Simulation summary

* a-InGaZnO4, O atom (bonded to 1 In, 1 Ga and 1 Zn; 3.26 Å from the defect) at an O vacancy (charge +2; the missing O was bonded to 2 In and 2 Zn; nearest metals Zn at 2.0 Å, In at 2.2 Å, In at 2.5 Å, Zn at 2.6 Å and Ga at 3.1 Å): HSE06 on r2SCAN geometries (remark: such values missed their lab check; a learned potential made the glass; includes a lasting rearrangement of the glass) NQCC C_Q for ¹⁷O 6.02 MHz